Simulation summary

At the DFT (PBEsol) level, Ba3SnRu2O9 in P-3m1 shows a N(E) within ~0.4 eV of EF of 0.361 states/eV per atom, a degree of spin polarisation around EF of -2.52 % and a formation energy referenced to the Pm-3m phases of BaSnO3 and BaRuO3 of 24.11 meV per atom.
According to DFT (PBEsol), Sr2Pb3 in P4/mbm (remark: doubtful: it includes the strain energy of another functional's geometry) has a heat of formation of -0.48 eV atom⁻¹.
At the rigid-ion Morse (force field) level, the (110) surface of NiO in Fm-3m (4.3 Å film) shows a surface energy σ of 2.10 J/m².
According to PET-OMat-S+D3(BJ) (machine-learned potential), AsPS3 in P21/c (remark: without LO-TO splitting) has a highest phonon wavenumber at q = 0 (without LO–TO splitting) of 461 1/cm.
According to DFT-LDA, Sc2Ge2S5 in P-3m1 has a Hill shear modulus of 30.66 GPa, a Young's modulus (Voigt–Reuss–Hill average) of 77.40 GPa, an elastic stiffness coefficient c11 of 128.9 GPa, an elastic stiffness coefficient c12 of 34.77 GPa, an elastic stiffness coefficient c13 of 25.89 GPa and an elastic stiffness coefficient c33 of 75.86 GPa.
Measurements on the (001) surface of Cu (Fm-3m) find a work function of 4.6 eV (single crystal, (001) face). According to DFT (PBEsol), the (001) face of Cu (copper) (slab thickness = 5.3 Å) has a work function φ of 4.76 eV.
At the DFT (PBEsol) level, Ag_Cu in B2 CuPd (1 of 16 replaced) shows a substitution energy E_sub of 0.50 eV.
At the rev-vdW-DF2 level, marcasite iron ditelluride in Pnnm shows a N(E) within ~0.4 eV of EF of 0.306 states/eV per atom.
At the rev-vdW-DF2 level, SnPtSe4 in P2/c shows an average spacing between adjacent layers of 5.753 Å.
According to MACE-MPA-0 (machine-learned potential), a neutral Cu interstitial in α-Sn in Fd-3m (32-atom cell, from the pure elements) has a formation energy E_f of 1.08 eV.
According to DFT (PBEsol), neutral Li_i in Si2CGe in P-4m2 (32 atoms/cell) has a maximum displacement of a host atom from its unrelaxed position of 0.085 Å.
At the r2SCAN meta-GGA level, a neutral S-on-Nb antisite in a sheet of NbS2 (36-atom cell) (remark: doubtful) shows a N(E) within ~0.4 eV of EF of 0.488 states/eV per atom.